Computed values

Q: What does RPBE ΔSCF on r2SCAN+rVV10 geometries give for a surface Ru atom (bonded to 9 Ru, and to N of the adsorbate; level with the adsorbate-free surface's top heavy atom) beside intact adsorbed aniline on bare Ru(0001) (coverage 0.99 per nm²) (remark: its lab check passed, but had no case like this)?
A: The Ru 3d5/2 core-level binding energy relative to EF (calibrated against one experimental peak) is 279.85 eV and the XPS chemical shift of Ru 3d5/2 from the substrate component is -0.15 eV.